Simulation summary

Task: estimate the TASK result for antimony at the titanium position (SbTi) in a sheet of Hf₂TiSe₆ (1 out of 4).
Answer: work function 5.8 eV

Q: What does r2SCAN meta-GGA give for ZrAu₃ (space group Pmmn, No. 59)?
A: The density of electronic states g(E) within roughly 0.4 eV on either side of the Fermi level is 0.439 states/eV per atom.

Task: estimate the TASK result for a (0 1 0)-oriented Cu₂SiSe₃ surface (space group Cc, No. 9) (17.4-Å-thick slab).
Answer: E_vac − E_CBM 4.4 eV

Task: estimate the DFT (PBEsol) result for the neutral gallium vacancy (VGa) (site 4 of 4) in ScGa₄Al₃N₈ (space group Cm, No. 8) (32-atom supercell).
Answer: calculated maximum gap around the Fermi energy 1.526 eV and calculated ε(lowest unoccupied) − ε(highest occupied) 0.276 eV

Task: estimate the DFT (PBEsol) result for the (11-20) surface of Rb2LiCoCl6 (space group P-3m1) (10.3 Å film).
Answer: E_vac − E_CBM 5.0 eV

Q: What does rev-vdW-DF2 give for PdSeICl (space group P-1, No. 2)?
A: The formation enthalpy is -0.4 eV per atom.

Q: What does r2SCAN meta-GGA give for W8Cr (space group I4/mmm)?
A: The formation enthalpy is 0.1 eV per atom.

Task: estimate the DFT-LDA result for the (010) surface of In4GaP4Sb (space group Imm2) (8.4 Å film) (remark: doubtful: it includes the strain energy of another functional's geometry).
Answer: surface energy per unit area 0.7 J/m2

Task: estimate the r2SCAN+rVV10 result for iridium at the rhodium position (IrRh) in RhTaO₄ (space group P2/c, No. 13) (1 out of 4).
Answer: ΔE_sub 0.8 eV

Q: What does r2SCAN meta-GGA give for Ag₄Zn₅Al (space group P4/mmm, No. 123)?
A: The density of electronic states g(E) within roughly 0.2 eV on either side of the Fermi level is 0.260 states/eV per atom.

Task: estimate the r2SCAN meta-GGA result for a neutral Se vacancy (site 3 of 4) in W3VS4Se4 (space group P3m1) (36-atom cell, from the pure elements) (remark: doubtful: it includes the strain energy of another functional's geometry).
Answer: E_f 2.6 eV

Task: estimate the DFT-LDA result for a neutral Te vacancy (site 2 of 3) in Sc5SbTe5 (space group P-1) (33-atom cell).
Answer: density of electronic states g(E) within roughly 0.4 eV on either side of the Fermi level 0.513 states/eV per atom